Within hybrid DFT (HSE06), the (010) surface of La4Bi2AsN2 (space group C2/m) (4.2 Å film) is found to have a work function of 2.6 eV.
The (110) surface of W2Mo3 (space group I4/mmm) (8.9 Å film) was studied in DFT (r2SCAN), where its work function equals 4.8 eV.
Within vdW-DF-cx, a (11-20)-oriented surface of SrNiAl<sub>2</sub> (space group No. 160) (10.5 Å thick film) is found to have a work function of 3.5 eV.
Within DFT (r2SCAN), a slab cut parallel to the (100) plane of Sc<sub>2</sub>Au<sub>2</sub>Zn<sub>3</sub> (thickness ≈ 9 Å, indices referred to the ordered cell, Ag substituted for the outermost Au) is found to have a work function of 3.6 eV.